Formula & System & Method & Mean Bi–O(hydroxo) distance [angstrom] & Average Bi–O distance to the coordinated water molecules [angstrom] & Average number of hydrogen bonds donated to outer-sphere water molecules & Average number of hydrogen bonds accepted from outer-sphere water molecules \\
\hline
[Bi(OH)(H2O)5]2+ cation in aqueous media & pentagonal pyramidal, singlet & B3LYP-D4/C-PCM with 12 explicit outer waters & 2.144 & 2.515 & 11 & 4 \\